First-principles data

Within DFT-PBEsol, Al2AsPO8 (I-4) (remark: doubtful: it includes the strain energy of another functional's geometry) is found to have a mixing energy relative to AlAsO<sub>4</sub> and AlPO<sub>4</sub> in the I-4 structure of 1.583 meV atom⁻¹. Al<sub>4</sub>AsP<sub>3</sub>O<sub>16</sub> (I-4) was studied in PBE+D3, where its mixing energy relative to AlAsO<sub>4</sub> and AlPO<sub>4</sub> in the I-4 structure equals 1.872 meV atom⁻¹. Within DFT-PBEsol, Al4As3PO16 (I-4) is found to have a mixing energy relative to AlAsO<sub>4</sub> and AlPO<sub>4</sub> in the I-4 structure of 1.869 meV atom⁻¹.